Calculated properties

Within r2SCAN-D4/SMD//B3LYP-D4, the aqueous cleavage of the Si-N bond of SiCl(OH)2-NHSiH3 (a cluster model of nitride with leftover Cl) by HF with H3PO4 (associative reaction path, 1 M etchant as a preformed complex, 3 added explicit waters) (remark: this method missed its lab check) is found to have a G_rel of the 4th intermediate (adduct, 25 °C, separated reactants as reference) of -17.8 kJ mol⁻¹, a Gibbs free energy of the fifth transition state (Si–N bond cleavage) relative to the separated reactants at 25 °C of 2.7 kJ mol⁻¹ and a relative free energy of the product complex (PC) at 25 °C, with the sum of the isolated reactants set to zero of -46.4 kJ mol⁻¹.
H3O⁺-mediated Si–N hydrolysis in the SiN_x cluster model Si(NH2)2(OH)-NHSiH3 in aqueous acid (extra explicit waters: 6, etchant: 1 M, mechanism: associative) was studied in LC-ωPBE-D3(BJ)/SMD//B3LYP-D4 (remark: this method missed its lab check), where its G_rel of the 4th intermediate (adduct, 25 °C, separated reactants as reference) equals -28.4 kJ mol⁻¹, its ΔG(TS5) vs. separated reactants (H transfer, 25 °C) equals -13.3 kJ mol⁻¹, its Gibbs free energy at 25 °C of adduct intermediate Int5 referenced to the infinitely separated reactants equals -28.9 kJ mol⁻¹, its Gibbs free energy of TS6 (Si-N bond cleavage) relative to the separated reactants at 25 °C equals -12.4 kJ mol⁻¹ and its relative free energy of the product complex (PC) at 25 °C, with the sum of the isolated reactants set to zero equals -107.1 kJ mol⁻¹.